HISS + one-dimensional multiphonon theory with HSE06 coupling run on baddeleyite-type HfO₂, Hf vacancy defect (Vac_Hf), total magnetic moment 0 μB for q = 0 and 1 μB for q = -1 (remark: a lower electronic state was found; the carrier changes its orbital on the way; one vibration describes it poorly; the host also self-traps holes; other routes probably dominate; such values missed their lab check badly, and real capture can be far faster) finished: direct multiphonon hole capture cross-section at 300 K, charge state -1 = 3.8e-15 cm²